DFT results

| compound | symmetry | method | result |
|---|---|---|---|
| AgCr4MnSe8 | No. 216 | DFT-r2SCAN | E_f -0.78 eV atom⁻¹ |
| Pt7Pb | No. 225 | EAM (force field) | volume per atom 16.6 Å³/atom |